Relaxed structures from a DFT study of the gas-phase reaction HfCpCl3 + Si(NH2)(OSiH3)3 → Hf(NHSi(OSiH3)3)CpCl2 + HCl; second reactant: a molecular model of an amino group on oxide, surface modeled: silicon oxynitride

They can include metastable forms and fragments. Learned potentials proposed many of the starting structures.

A free molecule (5 C, 2 Cl, 15 H, 1 Hf, 1 N, 3 O and 4 Si atoms, singlet), relaxed in ωB97X-D3(BJ):
31
pbc="F F F"
Hf -0.708 -0.951 -0.264
C -0.781 -2.521 1.677
H 0.013 -2.459 2.421
C -2.003 -1.792 1.689
H -2.317 -1.072 2.444
C -2.743 -2.165 0.542
H -3.714 -1.768 0.252
C -1.968 -3.089 -0.199
H -2.24 -3.536 -1.155
C -0.762 -3.323 0.516
H 0.051 -3.974 0.198
Cl 0.701 -1.986 -1.932
Cl -2.452 0.339 -1.299
N 0.252 0.178 1.194
H 0.243 0.105 2.197
Si 0.949 1.457 0.351
O 0.336 2.934 0.576
Si -1.162 3.611 0.434
H -1.084 4.977 1.004
H -2.153 2.808 1.193
H -1.549 3.679 -0.995
O 2.56 1.6 0.423
Si 3.745 0.452 0.494
H 3.875 -0.044 1.888
H 3.406 -0.68 -0.404
H 5.015 1.085 0.068
O 0.5 0.872 -1.142
Si 0.91 1.223 -2.723
H -0.1 0.628 -3.615
H 0.908 2.703 -2.835
H 2.271 0.711 -3
